Calculated properties

trigonal Ge3 Pd6 Si3 Ti1 [P3m1] | LDA (remark: not the ground state) | net magnetic moment 0.07 μB/atom